Computed values

Au2NiFe in P4mm, #99, point defect Co(Ni), site fraction 1/8 by r2SCAN (remark: doubtful: it relaxed to a cell whose proportions differ from the given one's by over 8%) → energy of substitution 0.06 eV
Ni2Si3 in P63/mmc, neutral Ni vacancy, 40-atom cell, Si-rich by rSCAN (remark: doubtful: it includes the strain energy of another functional's geometry) → defect formation enthalpy ΔH_f 1.35 eV
Mg4Pt2GaSi in P-6m2, (11-20) surface, 10.8 Å film by HSE06 → density of states within about 0.2 eV of the Fermi energy 0.218 states/eV per atom
ordered Hg0.25Zn0.75S0.25Te0.75 in Amm2, #38, (010) surface plane, d_slab = 8.5 Å by HISS → ionisation energy 5.96 eV
SrTl, (110) film, about 8 Å thick by HSE06 → workfunction 3.24 eV
epsilon-Al8Fe5, point defect Cd(Al) (12-fold site), site fraction 1/16 by PBEsol → density of states within about 0.4 eV of the Fermi energy 0.526 states/eV per atom, spin polarization ratio near the Fermi energy -44.28 %, M_tot per cell 15.07 μB, maximum site-projected spin moment 1.873 μB
ordered SnGe0.5Si1.5N4 in Cc, #9 by HSE06 → alloy formation enthalpy from the Cc parent compounds Ge3Si3N8 and Sn3Si3N8 -25.66 meV/atom
Pd2Cu7AlSn2 in Imm2 by BEEF-vdW (remark: doubtful: it includes the strain energy of another functional's geometry) → alloy formation enthalpy from the Imm2 parent compounds Pd2Cu7Sn3 and Pd2Cu7Al3 3.828 meV/atom
beta′-MoO3 in P21/c, Y substituting for Mo (site 2 of 2), 1 in 8 by HLE17 → maximum site-projected spin moment 0.652 μB
HfZr3Fe4Cu2 in P1 by r2SCAN → calculated energy band gap 0.00 eV
Ag7AuCu in P312, #149 by r2SCAN+D4 → density of states within about 0.4 eV of the Fermi energy 0.242 states/eV per atom
SnGe2 in Imma, #74, (001) surface plane, H-capped slab of thickness 12.0 Å by HSEsol (remark: doubtful: this k-mesh is coarse for a metal) → ionisation energy 4.52 eV